First-principles data

formula; case; functional; remark; ΔEB(Zn 2p3/2) relative to the substrate line [eV]; Zn 2p3/2 XPS shift due to initial-state effects, measured from the substrate's own peak [eV]
hydroxylated (0001) surface of wurtzite ZnO with 5.6 bridging OH groups per nm²; "surface Zn atom (bonded to 4 O; 1.3 Å below the adsorbate-free surface's top heavy atom; one of 2 alike) beside intact adsorbed BF3, coverage 0.92 per nm²"; r2SCAN ΔSCF on r2SCAN+rVV10 geometries; "its lab check passed, but had no case like this; the slab has an unscreened polarization field; the slab's own field lowers the top's lines by roughly 0.2 eV against the substrate's; a bond of the surface opens"; 0.37; 0.11